Simulation summary

formula	case	functional	remark	minimum bond length from adsorbed-species fluorine to surface molybdenum [Å]
atomic F adsorbed on Mo(110) precovered with 10.7 F per nm²	1.12 nm² cell	rev-vdW-DF2	the layer rearranges into a higher form than its reference, and a lower one may exist; the layer has a lower arrangement that the search missed	2.12